DFT results

Crystal & Case & Theory & Remark & Only stable charge [e] \\
\hline
diamond cubic Si & carbon interstitial paired with a carbon interstitial & HSE06 & shallow levels aren't counted & 0 \\